DFT results

Compound	Case	Theory	Hirshfeld spin population on the phenoxo ligand
gaseous SnCl3(OPh)⁺	doublet, cation of: trichloro(phenoxo)tin	ωB97X-D3(BJ)	0.99